Simulation summary

## zinc-blende GaAs [F-43m], As on Ga's site next to B on Ga's site, charge +1, spin 1/2, about Cs symmetry, nucleus: Ga with 4 As at 2.45 to 2.49 Å, 5.72 Å from the atom with the most spin
HSE06 results
atomic spin population (Voronoi partitioning): 0.022 electrons
l = 0 projected spin population in the atom's PAW sphere: 0.007 electrons
integrated p spin density inside the atomic PAW sphere: 0.012 electrons

## A-La2O3, Zr_{La}–Al_{La}, charge 0, spin 1/2, about Cs symmetry, nucleus: La with 7 O at 2.37 to 2.78 Å, 6.43 Å from the atom with the most spin, mean of 2 alike
HSE06 results
remark: this charge is never the stable one
atomic spin population (Voronoi partitioning): 0.001 electrons
Nd↑ − Nd↓ in the atom's PAW sphere: 0.001 electrons

## AlN, V_{N}–Ge_{Al}, charge -1, spin 1/2, about Cs symmetry, nucleus: Al with 4 N at 1.86 to 1.90 Å, 5.27 Å from the atom with the most spin, mean of 2 alike
HSE06 results
remark: this charge is never the stable one
atomic spin population (Voronoi partitioning): 0.007 electrons
l = 0 projected spin population in the atom's PAW sphere: 0.002 electrons
integrated p spin density inside the atomic PAW sphere: 0.003 electrons
Nd↑ − Nd↓ in the atom's PAW sphere: 0.002 electrons

## rutile SnO2 [P42/mnm], Pd on Sn's site, charge -1, spin 1/2, about C2h symmetry, nucleus: Sn with 6 O at 1.99 to 2.08 Å, 3.72 Å from the atom with the most spin, mean of 2 alike
r²SCAN on HSE06 geometries results
atomic spin population (Voronoi partitioning): 0.003 electrons